Calculations on a (100)-oriented film of YIr2P2 (slab thickness of about 8 Å, indexed in the ordered cell, Ir atoms nearest the surface replaced with Rh) with N12 yield a work function Φ of 3.89 eV.
With hybrid DFT (HSE06), we obtain for a (0001) slab of Fe7Co2 in P-3m1 (film 14.6 angstroms in thickness) (remark: doubtful: the cells may be in different spin or electronic states, so their differences needn't come from the stated change) a work function Φ of 3.61 eV.
With DFT (PBEsol), we obtain for a (0 1 0) slab of Ba2SrPd in Immm (film 12.1 angstroms in thickness) a work function Φ of 2.31 eV.
With DFT (PBEsol), we obtain for a (0 1 0) slab of Cu2AsSe2S in Cmc21 (film 11.0 angstroms in thickness) a work function Φ of 5.42 eV.
With DFT (r2SCAN), we obtain for the (11-20) surface of PdGaO2 in R-3m (13.2 Å film) a work function Φ of 4.67 eV.
Calculations on a (10-11) slab of Ca4Ag2Ga in R-3m (film 4.4 angstroms in thickness) with DFT (r2SCAN) yield a work function Φ of 2.46 eV.
With DFT-LDA, we obtain for a (0 0 1) slab of Ca3Ni4In4 in I-43m (film 11.5 angstroms in thickness) a work function Φ of 4.29 eV.
With DFT (PBEsol), we obtain for a (0 1 0) slab of Co4PdNi in Amm2 (film 7.6 angstroms in thickness) a work function Φ of 4.58 eV.
With hybrid DFT (HSE06), we obtain for a (10-10) slab of Mg3VRh4 in R-3m (film 5.0 angstroms in thickness) a work function Φ of 3.87 eV.
Calculations on the (010) surface of TiRuSi in Pnma (7.9 Å film) with DFT (PBEsol) yield a work function Φ of 4.65 eV.
With hybrid DFT (HSE06), we obtain for a (1 0 1) slab of Nb4CoAs in P4/mcc (film 3.9 angstroms in thickness) a work function Φ of 4.14 eV.
Calculations on a (1 1 0) slab of Ta4MoVC6 in C2/m (film 8.8 angstroms in thickness) with SG4 yield a work function Φ of 3.66 eV.
With v2-sregTM, we obtain for a (1 1 0) slab of Nb2IrPd in P4/mmm (film 7.9 angstroms in thickness) a work function Φ of 4.23 eV.
With hybrid DFT (HSE06), we obtain for a (11-20)-oriented film of Zr4CSb2As (thickness of about 7 Å, with substitution of the outermost Sb by P) a work function Φ of 3.75 eV.
With hybrid DFT (HSE06), we obtain for a (1 1 0) slab of Co3PdNi2 in P4/mmm (film 5.3 angstroms in thickness) (remark: doubtful: the cells may be in different spin or electronic states, so their differences needn't come from the stated change) a work function Φ of 4.24 eV.
Calculations on an ultrathin sheet of MoVTe4 in Cm (3-layer) with HISS+SOC (remark: doubtful) yield a work function Φ of 5.12 eV.